First-principles data

Crystal & Symmetry & Case & Functional & Volume [Å³/atom] \\
\hline
hexagonal SrNiO3 & #194 & +1.6% isotropic strain within the (11-20) plane & PET-MAD-S 1.6 (machine-learned potential) & 12.2 \\
FeSeO & #14 & at 15 GPa & SOGGA & 10.8 \\
LaAgZn2 & #225 & - & PET-OMat-S (machine-learned potential) & 21.2 \\
Zr2MnCu & #71 & - & SG4 & 16.2 \\
MgZnSSe & Pm & -1.6% biaxial strain in the (001) plane & GGA-PBEsol & 22.1 \\
Hf3NbN & #221 & - & GGA-PBEsol & 17.1 \\
ordered MoSe1.5Te0.5 & #2 & 41% unlike-species pairs, P-1 ordering & rVV10 & 23.1 \\
Y3SiN & #63 & - & GGA-PBEsol & 20.2 \\